When VTc2Ge [Fm-3m] is calculated with DFT (r2SCAN), the shear elastic modulus is 112 GPa and the Young's modulus of elasticity is 295 GPa.